Formula & Space group & Method & Result \\
\hline
AgNpTiS4 & Imma & r²SCAN & site moments (Np) 3.34 μB; site moments (Ti) 0.35 μB \\
Ti8V2Fe & C2/m & r²SCAN & site moments (V) -1.87 μB; site moments (Fe) -1.34 μB \\
GaUCl5 & C2/c & r2SCAN+U & site moments (U) 1.87 μB \\
MnMoF5 & C2/c & r2SCAN+U & site moments (Mn) 4.16 μB; site moments (Mo) -1.70 μB \\